DFT results

Within r2SCAN+rVV10, BCl3 adsorbed on bare θ-TaN(0001), ending in Ta (coverage 1.12 per nm², intact) (remark: the surface is metastable, as it has a lower form; at best metastable, as a reacted form is lower in r2SCAN+rVV10) is found to have a shortest bond from adsorbate Cl to surface Ta of 2.54 Å, a shortest bond from adsorbate B to surface Ta of 2.54 Å and a maximum adsorption-induced B–Cl bond length change of 0.155 Å.